Calculated properties

We ran DD-RSH-CAM on tungsten replacing gallium (WGa) in wurtzite GaN (P6₃mc) and found that its emission FWHM at 300 K for electron capture in charge state +3 is 0.57 eV.
When an interstitial chromium atom (Crᵢ) in monoclinic ZrO₂ (P2₁/c) is calculated with DD-RSH-CAM (remark: a lower state may be missing; this method missed its lab check on levels), the emission FWHM at 300 K for electron capture in charge state +3 is 0.82 eV.
We ran HSE06 on lithium replacing germanium (LiGe) in zincblende Ge₀.₅Si₀.₅ (F4̄3m) (remark: not converged with the cell's size; may be too deep) and found that its PL band width W(300 K) for hole capture by the -2 state is 0.19 eV.
When tin replacing phosphorus (SnP) in zincblende GaP (F4̄3m) is calculated with HSE06 (remark: not checked against measurements), the emission FWHM at 300 K for electron capture in charge state 0 is 0.30 eV.
We ran HSE06 on chromium replacing zinc (CrZn) in zincblende ZnSe (F4̄3m) (remark: this method missed its lab check on levels) and found that its emission FWHM at 300 K for electron capture in charge state +1 is 0.34 eV.
When zirconium replacing boron (ZrB) in BN (F4̄3m) is calculated with HSE06 (remark: not converged with the cell's size; this method missed its lab check on levels), the PL band width W(300 K) for hole capture by the 0 state is 0.59 eV.
When ruthenium replacing yttrium (RuY) in YAl₃N₄ (Cm) (an ordered alloy) is calculated with HSE06, the PL band width W(300 K) for hole capture by the 0 state is 0.55 eV.
When carbon replacing cadmium (CCd) in wurtzite CdS (P6₃mc) is calculated with DD-RSH-CAM, the emission FWHM at 300 K for electron capture in charge state +2 is 0.39 eV.
We ran DD-RSH-CAM on interstitial Zn in α-Si3N4 (P31c) (remark: a lower state may be missing; this method missed its lab check on levels) and found that its emission FWHM at 300 K for electron capture in charge state +2 is 0.68 eV.
When Cl on O's site in rutile TiO2 (P42/mnm) is calculated with HSE06 (remark: this method missed its lab check on levels), the PL band width W(300 K) for hole capture by the 0 state is 0.67 eV.
We ran DD-RSH-CAM on lithium replacing magnesium (LiMg) in rocksalt MgO (remark: a lower state may be missing; this method missed its lab check on levels) and found that its emission FWHM at 300 K for electron capture in charge state 0 is 0.83 eV.
When interstitial Ru in cubic Y2O3 (Ia-3) is calculated with HSE06 (remark: a lower state may be missing; this method missed its lab check on levels), the PL band width W(300 K) for hole capture by the +1 state is 0.76 eV.
When tin replacing arsenic (SnAs) in CuAu-ordered Ga₀.₅Al₀.₅As (P4̄m2) (an ordered alloy) is calculated with HSE06 (remark: a lower state may be missing; not checked against measurements), the emission FWHM at 300 K for electron capture in charge state 0 is 0.28 eV.
We ran DD-RSH-CAM on indium replacing tantalum (InTa) in B-Ta₂O₅ (C2/c) and found that its emission FWHM at 300 K for electron capture in charge state -1 is 0.83 eV.
We ran HSE06 on molybdenum replacing gallium (MoGa) in ordered Ga₀.₁₂₅Al₀.₈₇₅N (Cm) (an ordered alloy) and found that its emission FWHM at 300 K for electron capture in charge state +2 is 0.65 eV.
We ran HSE06 on tantalum replacing aluminum (TaAl) in zincblende AlAs and found that its emission FWHM at 300 K for electron capture in charge state +1 is 0.22 eV.